We ran MACE-MPA-0 (machine-learned potential) on the neutral point defect V_{Hf} (site 1 of 2) in Hf₂TiMo₃N₆ (P1, No. 1) (36-atom simulation cell, with respect to the elemental phases) and found that its energy of formation is 3.17 eV.
We ran DFT (PBEsol) on the neutral point defect V_{Pb} in rhombohedral caesium lead fluoride (30-atom simulation cell, with respect to the elemental phases) and found that its energy of formation is 3.85 eV.
When a neutral Ti-on-Cu antisite in TiRhPdCu (Pmmm) (32-atom cell, from the pure elements) is calculated with r²SCAN+SOC (remark: doubtful: it includes the strain energy of another functional's geometry), the energy of formation is 0.26 eV.
When the neutral point defect V_{Cs} in CsPdTe (C2/m, No. 12) (36-atom simulation cell, with respect to the elemental phases) is calculated with r²SCAN+SOC (remark: doubtful: it includes the strain energy of another functional's geometry), the energy of formation is 2.37 eV.
When the neutral point defect Hᵢ in RbCrCl₃ (C2/c, No. 15) (40-atom simulation cell, with respect to the elemental phases) is calculated with DFT (LDA) (remark: not the ground state; doubtful: it includes the strain energy of another functional's geometry), the energy of formation is 0.19 eV.
We ran BEEF-vdW on the neutral point defect V_{Ca} in calcium zirconium hexafluoride (Cmme, No. 67) (32-atom simulation cell, with respect to the elemental phases) (remark: doubtful: it includes the strain energy of another functional's geometry) and found that its energy of formation is 13.92 eV.
When the neutral point defect Arᵢ in BaHf₄S₈ (R-3m, No. 166) (26-atom simulation cell, with respect to the elemental phases) is calculated with DFT (PBEsol), the energy of formation is 0.48 eV.
We ran hybrid DFT (HSE06) on the neutral point defect Nᵢ in ZrAsS (C2/m, No. 12) (30-atom simulation cell, with respect to the elemental phases) (remark: doubtful: it includes the strain energy of another functional's geometry) and found that its energy of formation is 0.94 eV.
When a neutral Cd-on-Te antisite (site 6 of 6) in Cd8SSeTe6 (Cm) (32-atom cell, from the pure elements) is calculated with DFT (r2SCAN), the energy of formation is 3.10 eV.
When a neutral Ru vacancy (next to 2 Nb, 5 Ru and 6 Ta) in Ta5NbRu6 (C2/m) (24-atom cell, from the pure elements) is calculated with AM05 (remark: doubtful: it includes the strain energy of another functional's geometry), the energy of formation is 2.89 eV.
We ran SevenNet-0 (machine-learned potential) on the neutral point defect V_{Ga} (next to 1 Ga and 2 Si) in Ba₃Ga₄Si₂ (C2/m, No. 12) (27-atom simulation cell, with respect to the elemental phases) and found that its energy of formation is 0.93 eV.
We ran DFT (PBEsol) on the neutral point defect V_{Mg} in Mg₂MnSe₃ (Cm, No. 8) (30-atom simulation cell, with respect to the elemental phases) (remark: not the ground state; doubtful: it relaxed to a cell whose proportions differ from the given one's by over 8%) and found that its energy of formation is 3.66 eV.
When the neutral point defect V_{Co} in Fe₆CoGe (R-3m, No. 166) (32-atom simulation cell, with respect to the elemental phases) is calculated with PET-OMat-S (machine-learned potential), the energy of formation is 2.20 eV.
When the neutral point defect Znᵢ in CaPt₂ZnSi (P4/nmm, No. 129) (30-atom simulation cell, with respect to the elemental phases) is calculated with DFT (r2SCAN), the energy of formation is 1.91 eV.
When the neutral point defect Inᵢ in Au₁₂In₃Bi (Amm2, No. 38) (32-atom simulation cell, with respect to the elemental phases) is calculated with r²SCAN+SOC (remark: doubtful: it includes the strain energy of another functional's geometry), the energy of formation is 1.05 eV.
We ran r²SCAN+SOC on the neutral point defect V_{Ti} (next to 10 Ge) in Ti₄GaGe₇ (C2, No. 5) (48-atom simulation cell, with respect to the elemental phases) (remark: doubtful: it includes the strain energy of another functional's geometry) and found that its energy of formation is 2.88 eV.